Computed values

## LiScAlBiO₆ in #146, +3% uniaxial strain along [1-100]
SOGGA results
theoretical band gap: 1.24 eV

## SrPtZn in #194, on the lattice of BaPtZn
HSE06 hybrid DFT results
theoretical band gap: 0.00 eV

## Cu₂GaAsSe₄ in #121
CAM-B3LYP results
theoretical band gap: 2.83 eV

## B₃N₂P in #44, -0.5% biaxial strain in the (100) plane
HSE06 hybrid DFT results
theoretical band gap: 1.71 eV

## rock salt ZnO, +0.75% uniaxial strain along [001]
DD-r2SCANH results
theoretical band gap: 3.15 eV
expt.: unstrained ZnO (phase not stated): band gap = 3.2 eV (near room temperature)

## Al₂RuGa₃ in #166
mBEEF results
theoretical band gap: 0.00 eV

## In₄GaP₅ in #44
HSE06 hybrid DFT results
theoretical band gap: 1.55 eV
expt.: Ga0.2In0.8P (alloy, F-43m): band gap = 1.54 eV (single crystal, 300 K, direct, absorption)

## HfO₂ in #12, on the lattice of TiO2
DFT (PBEsol) results
theoretical band gap: 4.53 eV
expt.: HfO2 (phase not stated): band gap = 6.0 eV (gate dielectric)

## chalcopyrite-type ZnGeP₂, +3.6% biaxial strain in the (001) plane
evGW@r2SCAN results
theoretical band gap: 1.59 eV
expt.: unstrained ZnGeP2 (chalcopyrite, I-42d): band gap = 2.2 eV (298 K)

## In₄PAsSb₂ in #38
HISS results
theoretical band gap: 0.57 eV

## InGa₂AlAs₄ in #160
M08-HX results
theoretical band gap: 3.55 eV

## Ca₂ZnO₃ in #164
HSE06 hybrid DFT results
theoretical band gap: 4.76 eV